Simulation summary

| Crystal | Symmetry | System | Functional | Remark | Isotropic ⁷³Ge hyperfine coupling a [MHz] | Axial ⁷³Ge hyperfine coupling b (A∥ = a + 2b) [MHz] |
|---|---|---|---|---|---|---|
| rutile germania | - | germanium-site iron (Fe(Ge)), charge -1, spin 5/2, about D2h symmetry, nucleus: Ge with 6 O at 1.84 to 1.93 Å, 2.87 Å from the atom with the most spin, mean of 2 alike | PBEsol on HSE06 geometries | the isotropic part lacks core polarization | -1.39 | -0.12 |
| germanium (Ge) | - | aluminum–sulfur defect pair (Al(Ge)–S(Ge)), at the measured lattice, charge 0, spin 1/2, about C3v symmetry, nucleus: Ge with 4 Ge at 2.45 to 2.46 Å, 9.78 Å from the atom with the most spin, mean of 3 alike | DD-PBE0 on HSE06 geometries | the cell is far too small for this state; sensitive to the k-mesh; rough, as it's sensitive to the k-mesh; the isotropic part lacks core polarization | -7.44 | -0.11 |
| cubic Y2O3 | Ia-3 | Ge on Y's site next to a vacancy of Y, charge -1, spin 1/2, on the Y site with 6 O at a mean 2.28 Å and the Y site with 6 O at a mean 2.28 Å, about C1 symmetry, nucleus: Ge with 4 O at 1.76 to 1.81 Å, part of the defect, 2.85 Å from the atom with the most spin | r2SCAN on HSE06 geometries | this charge is never the stable one; the isotropic part lacks core polarization | 1.90 | 0.08 |